## cubic BaTiO3 in Pm-3m, +2% biaxial strain in the (001) plane
MS2 results
calculated VBM–CBM gap: 1.9 eV
observed: unstrained BaTiO3 (Pm-3m): band gap = 3.41 eV (thermal gap from high-temperature equilibrium conductivity (above 600 C), conductivity minimum vs PO2)

## ordered Ta0.5Nb0.5N in P3m1, trigonal
revTPSS results
calculated VBM–CBM gap: 0.0 eV

## YScAlN3 in Imm2, +1.2% biaxial strain in the (001) plane
DFT (r2SCAN) results
a-axis length: 3.189 Å
cell length b: 4.715 Å
unit-cell edge length c: 9.450 Å
ρ_calc: 4.741 g cm⁻³
mean NN distance: 2.169 Å
shortest Sc–X distance (X in the first shell): 2.164 Å

## ordered CoGe0.25Si0.75 in Pmc2_1, orthorhombic
GFN1-xTB (tight binding) results
remark: doubtful: it relaxed to a cell whose proportions differ from the given one's by over 8%
Voigt–Reuss–Hill shear modulus: 59.10 GPa
aggregate Young's modulus Y (VRH): 158.4 GPa

## CuAu2AgSn4 in P2/m, monoclinic
DFT (PBEsol) results
mean distance between the copper site and the 8 closest atoms: 2.739 Å

## Cd3Mg4O7 in Imm2, orthorhombic, -0.5% uniaxial deformation along [010]
DFT (PBEsol) results
hole effective mass (harmonic mean over directions): 1.435 m_e
energy difference ΔE with respect to the unstrained lattice: 0.111 meV per atom
stress along the uniaxial loading direction (positive for tension): -0.463 GPa

## AlB3N4 in Pm, monoclinic
vdW-DF-cx results
calculated direct gap Eg,dir: 3.532 eV

## Ge2HfSiN4O2 in P1, triclinic, +2% uniaxial deformation along [010]
HSE06@PBE results
calculated VBM–CBM gap: 4.1 eV

## MnFePtCo5 in Pmmm, orthorhombic
MACE-MPA-0 (machine-learned potential) results
E_form: 0.0 eV per atom

## SbVC2, nanosheet, strained -1.2% along both in-plane axes
DFT (r2SCAN) results
remark: doubtful
electron affinity χ: 5.4 eV

## Ni2NF in P-4m2
DFT (PBE) results
remark: doubtful
D(E) averaged from about 0.2 eV below to about 0.2 eV above EF: 0.324 states/eV per atom

## selenium (Se) in Pm-3m, cubic
DFT (r2SCAN) results
bulk modulus B: 76 GPa
observed: Se (hexagonal, P3121): bulk modulus = 9.1 GPa (298 K)